Within DD-PBE0, interstitial H in a-InGaZnO4 at a reduced density of 4.75 g/cm³ (independent structural model 4 with 168 atoms) (remark: a learned potential made the glass; not checked against measurements) is found to have an E_CBM − ε(+1/-1) for the lowest-energy site at each q (hydride only at q = -1) of 0.17 eV and an energy of the conduction band minimum relative to the (+1/-1) transition level, between each charge state's most favourable site of 0.35 eV.
Within LDA on r²SCAN+rVV10 geometries, a freestanding (10-10)-oriented film of wurtzite AlN (P63mc, 6 cation layers thick) ((2×1) surface cell of 31 Å², 1 NH3 adsorbed per side) (remark: not checked against measurements; sensitive to the arrangement of H) is found to have an absolute value of the vacuum-level discontinuity across the film of 0.00 eV.
Within harmonic transition-state theory on r²SCAN+rVV10//rev-vdW-DF2, the splitting of surface-bound NH into adsorbed hydrogen and nitrogen atoms on Ru(0001) (remark: the same calculation in rev-vdW-DF2 missed its lab check on barriers) is found to have a 200 °C forward rate constant, log10(k/s⁻¹) of 3.0, a 300 °C forward rate constant, log10(k/s⁻¹) of 4.8, a 400 °C forward rate constant, log10(k/s⁻¹) of 6.1 and a log10 of the backward rate constant in site⁻¹ s⁻¹ at 300 °C and unit coverages of 1.6.
A pair made of the carbon self-interstitial and the carbon self-interstitial in 4H-SiC in P63mc (4H polytype, charge +1, spin 1/2, about Cs symmetry, nucleus: Si with 4 C at 1.86 to 1.89 Å, 2.8 Å from the atom with the most spin) was studied in r²SCAN on HSE06 geometries, where its N↑ − N↓ in the atom's Voronoi cell equals 0.020 electrons.
Within r²SCAN+rVV10, rutile TiO2 codoped with 1 Be_Ti and 2 F_O per 8 f.u. (lowest-energy configuration in the search, zero-stress geometry, symmetry Cm, a ≤ b along the parent rutile axes) (remark: not checked against measurements; the cell is polar, so this may be a frozen ferroelectric's response; undoped rutile TiO2 comes out much too soft; includes local shifts around the defects) is found to have an ionic contribution to the polarization based on formal charges of 14.0 μC/cm2.
subsurface F migration toward the (111) surface of Al (2.0 F/nm², most stable site at 2.15–4.3 Å depth → most stable site at depth ≤ 2.15 Å) was studied in rev-vdW-DF2 + harmonic transition-state theory (remark: not checked against measurements), where its log₁₀(k/s⁻¹) at 200 °C equals 6.4, its log₁₀(k/s⁻¹) at 300 °C equals 7.5 and its log₁₀(k/s⁻¹) at 400 °C equals 8.2.
Ta on Si's site in diamond cubic Si in Fd-3m (neutral, 1 unpaired electron, 1e20 defects/cm³) was studied in HSE06 (partly with r²SCAN force constants) + T-matrix and Boltzmann transport (remark: the same calculation in r2SCAN missed its lab check; leaves out scattering by the defect's spin or reorientation; rough, as its electronic state depends on the k-points), where its average defect scattering rate of 1 THz phonons from mass contrast alone equals 1.0 ns⁻¹, its average defect scattering rate of 1.5 THz phonons from mass contrast alone equals 8.8 ns⁻¹, its average defect scattering rate of 2 THz phonons from mass contrast alone equals 86 ns⁻¹, its average defect scattering rate of 3 THz phonons from mass contrast alone equals 180 ns⁻¹, its average defect scattering rate of 4 THz phonons from mass contrast alone equals 78 ns⁻¹ and its average defect scattering rate of 6 THz phonons from mass contrast alone equals 72 ns⁻¹.
A surface N atom (bonded to 2 H and 2 Si; donating 2 H bonds to N; 1.4 Å below the adsorbate-free surface's top heavy atom) beside the adsorbed product of the step N-MoCl4* + N2H4 → N-MoCl3(NHNH2)* + HCl (earlier: MoCl5 binds at N-H and loses Cl as HCl) on β-Si3N4(0001) slab terminated by 6.0 NH2 and 6.0 NH per square nanometer of surface (adsorbed at an areal density of 0.67/nm²) was studied in r²SCAN ΔSCF on r²SCAN+rVV10 geometries (remark: its lab check passed, but had no case like this; the product may have lower forms), where its N 1s XPS binding energy referred to the vacuum level of the surface before adsorption and calibrated to a single measured peak equals 402.83 eV, its N 1s binding energy shift relative to the substrate peak equals 2.41 eV, its N 1s core-level shift excluding final-state screening, relative to the same line of the substrate equals 1.97 eV and its final-state contribution to the N 1s core-level shift relative to the substrate peak equals 0.44 eV.
an isolated neutral Be–V atom pair (CM-frame energies, classical scattering off the repulsive wall of the lowest electronic state found) was studied in scalar-relativistic MP2 (remark: not checked against measurements; less sure, as one determinant describes the pair poorly), where its diffusion cross section at 100 eV equals 1.72 Å², its diffusion cross section at 300 eV equals 0.896 Å², its diffusion cross section at 1000 eV equals 0.362 Å² and its diffusion cross section at 3000 eV equals 0.138 Å².
Within BEEF-vdW on rescaled rev-vdW-DF2 geometries, Pt replacing one Ni atom in the topmost atomic layer of the Ni-terminated (100) surface of δ-Ni2Si (indexed with b < a < c) (remark: the same calculation in rev-vdW-DF2 missed its lab check on pure metals; run without spin, though it may be magnetic) is found to have an energy of the impurity at this site relative to the same kind of site 4.4 Å deep (negative means more stable here) of -0.39 eV.
Within HSE06-D3(BJ)//r²SCAN+rVV10, the etch step (*O)3SiCl + HF(g) + H2O(g) → (*O)3SiF + HCl(g) + H2O(g) (HF replacing Cl, with H2O as the proton's relay) on hydroxylated α-cristobalite SiO2(101) (4.9 OH/nm², single silanols) (1.63 nm² surface cell) is found to have a calculated HOMO–LUMO gap of the thin slab before the step, including surface states of 7.70 eV, a highest occupied level of the slab relative to the vacuum level before reaction of -9.13 eV, a lowest unoccupied orbital energy of the initial slab on the absolute vacuum scale of -1.43 eV, a calculated band gap Eg of the thin slab after reaction (surface states included, any gas-phase product removed) of 7.66 eV, a highest occupied energy level of the slab relative to vacuum after the reaction step and removal of any gaseous product of -9.15 eV and an E_LUMO − E_vac of the slab (after the step, any gaseous product desorbed) of -1.49 eV.
A ruthenium dopant on a hafnium site in HfO2 in Pca21 was studied in DD-RSH-CAM (remark: less sure for a partly filled d or f shell; the carriers may be the host's own; a charge may not be stable), where its (3+/+) transition level above the valence band equals 0.85 eV and its (3+/+) transition level below the conduction band equals 6.25 eV.
NH2 adsorbed on the hydroxylated (0001) surface of wurtzite ZnO with 5.6 bridging OH per nm² (coverage 0.92 × 10¹⁴ cm⁻², molecular state) was studied in RPBE-D3//r²SCAN+rVV10 (remark: not checked against measurements; the gap nearly closes, so it's sensitive to the cell and method; the slab has an unscreened polarization field), where its adsorption energy (negative if bound) equals -1.10 eV.
La,Ge-codoped m-Hf0.5Zr0.5O2 (P21/c), 6.25% La and 3.12% Ge per cation site, compensating V_O on 1.56% of O sites (fully relaxed Zr15Hf14La2GeO63 supercell, one special quasi-random structure) was studied in r²SCAN+rVV10, where its effective number of nearest neighbors of La equals 6.2, its average bond length lav of La equals 2.361 Å, its effective number of nearest neighbors of Hf equals 6.5, its average bond length lav of Hf equals 2.121 Å, its effective number of nearest neighbors of Zr equals 6.6 and its average bond length lav of Zr equals 2.141 Å.
Within r²SCAN ΔSCF on r²SCAN+rVV10 geometries, a surface Ti atom (bonded to 8 Si, and to Cl of the adsorbate; 0.1 Å above the adsorbate-free surface's top heavy atom) beside intact adsorbed HfCl4 on pristine (001) facet of C54-type TiSi2 (adsorbed at an areal density of 0.64/nm²) (remark: its lab check passed, but had no case like this; the thin slab distorts; the surface is metastable, as it has a lower form; partly dissociated, with a bond stretched by over 18%; its calibration, in a metal, may not carry over) is found to have a Ti 2p3/2 core-level binding energy relative to EF (calibrated against one experimental peak) of 454.11 eV.
the reaction MoO(acac)2* → Mo(acac)2* + O* on Mo(110) (acac: acetylacetonate) was studied in r²SCAN+rVV10//rev-vdW-DF2 (remark: the same calculation in rev-vdW-DF2 missed its lab check), where its ETS − EIS, with the adsorbed reactant as initial state equals 0.79 eV.